Compound; Symmetry; Case; Method; Remark; Result
Zr40Si10N21; Amm2; no spin; r2SCAN; -; formation energy per atom -1.41 eV atom⁻¹
triclinic Er₄Zr₃O₁₂; P1̄; selenium dopant on a zirconium site (Se_Zr); r2SCAN, against HSE06's band edges; 4f levels left out; "defect donor level below the conduction band edge 4.42 eV; acceptor ionization energy 3.55 eV; depth of the defect's deepest level from the nearer band edge 2.30 eV"
monoclinic Ba₅Bi₅O₁₃; C2; -; r2SCAN+rVV10; -; "ρ 7.88 g/cc; energy relative to competing phases 56 meV atom⁻¹; energy of cohesion 4.73 eV atom⁻¹"
Y4Zr3O12; P-1; -; the study of doping limits (r2SCAN, against HSE06's band edges); -; "n-type doping limit below the CBM 1.00 eV; p-type doping limit above the VBM 1.79 eV"